DFT results

We ran r²SCAN on W on Hf's site next to a vacancy of Hf in monoclinic HfO2 in P21/c (net spin 0 μB at charge -2 and 1 μB at charge -3) (remark: such energies were too low in their lab check) and found that its vertical emission energy for recombination of a conduction band electron with the defect in charge state -2 is 0.41 eV and its vertical optical ionization energy, electron to the conduction band, initial charge state -3 is 2.18 eV.